1. antiferrodistortive SrTiO3, Ti-site vacancy, charge -1, spin 1/2, about C1 symmetry, nucleus: Sr with 12 O at 2.50 to 2.94 Å, 2.5 Å from the atom with the most spin: PBEsol on HSE06 geometries (remark: this charge is never the stable one; the state is in doubt; some of the distortion may be the host's own; the sign means little, as η is near 1) ⁸⁷Sr quadrupolar coupling constant C_Q -22.0 MHz